First-principles data

## Sr2CaZr3O9 (Pm)
PBEsol results
electron effective mass: 0.74 electron masses

## monoclinic As2 Ba3 In2 P2 (Cm), -0.75% biaxial strain in the (001) plane
r2SCAN results
theoretical smallest direct gap: 0.594 eV

## rhombohedral Cr2 O6 Sc1 V1 (R3)
LAK results
remark: not the ground state
largest spin moment on one atom: 2.928 μB

## triclinic Cl10 H6 Pb4 Si4 (P-1), at 1.5 GPa
HISS results
theoretical band gap: 2.9 eV